Compound & Space group & System & Functional & Remark & Result \\
\hline
Al(CH$_3$)$_2$Cl + SiH$_2$I$_2$ → Al(CH$_3$)ClI + SiH$_2$ICH$_3$ (gas-phase ligand exchange) & - & - & transition-state theory with Eckart tunneling on r2SCAN-D4//ωB97X-D3(BJ) & not checked against measurements & common logarithm of the high-pressure limiting rate coefficient in cm³ molecule⁻¹ s⁻¹ at 100 °C -27.0; common logarithm of the high-pressure limiting rate coefficient in cm³ molecule⁻¹ s⁻¹ at 200 °C -24.6; common logarithm of the high-pressure limiting rate coefficient in cm³ molecule⁻¹ s⁻¹ at 300 °C -23.0; common logarithm of the high-pressure limiting rate coefficient in cm³ molecule⁻¹ s⁻¹ at 400 °C -21.9 \\
isolated S atom on a single WSe$_2$ layer & - & - & rev-vdW-DF2 & the same calculation in r2SCAN+rVV10 missed its lab check on barriers; the search for paths was incomplete; a saddle lies slightly off the traced path; assumes that the spin changes freely along the path & hopping diffusion barrier E$_{hop}$ along the lowest-barrier direction 1.153 eV \\
ditantalum nitride & P$\bar{3}$1m & He interstitial, minimum-energy configuration, He dissolved from the elemental gas & PBEsol on rescaled r2SCAN geometries & not checked against measurements & heat of solution without zero-point correction 4.60 eV; solution energy with zero-point vibrational energy (ZPVE) evaluated at the r2SCAN level 4.71 eV \\
interstitial H near the interface of Al2O3 on Ge(001) & - & 0.9 Å into the amorphous Al2O3 from interface 1, the upper (001) face of Ge against Al2O3, bonded to 1 O at charge +1, bonded to 1 O at charge -1 & TASK & one site in one model; includes a wider rearrangement of the stack; the H stays a proton, with its electrons on the stack's own atoms; the same calculation in HSE06 missed its lab check & (+1/-1) charge transition level above the Ge VBM 0.24 eV \\
bare α-Al2O3(1-102) & - & etch step *AlF + HF(g) → *AlF-F + H (on 1 O), where F is shared with Al (HF splitting its H-F bond; once the site has reacted with 1 HF), 1.22 nm² cell & r2SCAN+rVV10 & charges from the smooth valence density & total Bader charge of the atoms that came from the gas (after the step, with any gaseous product gone) -0.21 e \\
gaseous Cd(C12H28NP2Te2)2 (C12H28NP2Te2 has SMILES CC(C)P(=[Te])(N=P([Te-])(C(C)C)C(C)C)C(C)C) & - & corresponding to the crystal of space group P$\bar{1}$ with a primitive cell of 4 formula units & rev-vdW-DF2 & - & permanent dipole moment 0.04 D; average cadmium–tellurium bond length 2.847 Å \\
the aqueous cleavage of the Si-O bond of Si(OH)3-OH by water & - & 6 further explicit waters, in pure water, associative path & r2SCAN-D4/SMD//B3LYP-D4 & this method missed its lab check; in ωB97M-V/SMD it lies below a neighboring minimum, so is no barrier from that side & G(TS1) − G(separated reactants) for Si–O bond formation with H transfer at 25 °C 57.2 kJ mol⁻¹ \\
amorphous In-Ga-Zn oxide (In:Ga:Zn = 2:1:1) & - & O atom (bonded to 3 In, 1 Ga and 1 Zn at 1.90 to 2.60 Å), defect-free, quenched sample 8 & r2SCAN with semicore states & such values missed their lab check; a learned potential made the glass; the sign means little, as η is near 1 & C_Q(¹⁷O) 1.58 MHz \\
reactant complex of the gas-phase protolysis Ta((CH3)3CN)(N(CH3)2)3 + (CH3)3CNH2 → Ta((CH3)3CNH)((CH3)3CN)(N(CH3)2)2 + HN(CH3)2 & - & spin-zero state & ωB97M-V//ωB97X-D3(BJ) & not checked against measurements & relative enthalpy at 298 K (vs. separated reactants) -41.0 kJ mol⁻¹ \\
amorphous-phase Ta$_3$N$_5$ & - & one He atom & transition-state theory on r2SCAN on r2SCAN+rVV10 geometries & not checked against measurements; a learned potential made the glass; uncertain by an order of magnitude or more; a real film may be far more permeable & base-10 logarithm of the dilute-gas permeability P in mol/(m s Pa) at 25 °C, median across 5 cells -45.2; base-10 logarithm of the dilute-gas permeability P in mol/(m s Pa) at 200 °C, median across 5 cells -33.5; base-10 logarithm of the dilute-gas permeability P in mol/(m s Pa) at 400 °C, median across 5 cells -27.6 \\
substitutional In on an Hf site near the amorphous HfO$_2$/amorphous In$_3$GaZn$_2$O$_8$ interface & - & 0.7 Å deep in the a-HfO$_2$ layer measured from interface 2, bonded to 8 O & TASK & one site in one model; one charge is only metastable; the glass itself may hold the carrier; includes a wider rearrangement of the stack; involves a charge at which the stack's own anions bond to each other; the same calculation in HSE06 missed its lab check & +1/-1 CTL referenced to the VBM of amorphous In$_3$GaZn$_2$O$_8$ -0.01 eV \\
the gas-phase protolysis W(CH3)5(NH2) + NH3 → W(CH3)4(NH2)2 + CH4 & - & - & CCSD(T)//ωB97X-D3(BJ) & the same calculation in ωB97M-V missed its lab check on transition metals' reaction enthalpies & H(products) − H(reactants) at 298 K -102.0 kJ mol⁻¹ \\